NiCoAs2 [No. 58] by a learned potential, Reuss's bound at 300 K, on a structure that the potential relaxed and DFT didn't → Reuss bulk modulus at 300 K by a learned potential 150.9 GPa
filled skutterudite CaOs4Sb12 [Im-3] by a learned potential, Reuss's bound at 300 K, on a structure that the potential relaxed and DFT didn't → Reuss bulk modulus at 300 K by a learned potential 106.4 GPa
AgPd3Sr2 [No. 194] by a learned potential, Reuss's bound at 300 K, on a structure that the potential relaxed and DFT didn't → Reuss bulk modulus at 300 K by a learned potential 76.5 GPa
MoScSi [No. 189] by PET-OMAD, Reuss's bound at 300 K (on a structure that the potential relaxed and DFT didn't) → Reuss bulk modulus at 300 K by a learned potential 137 GPa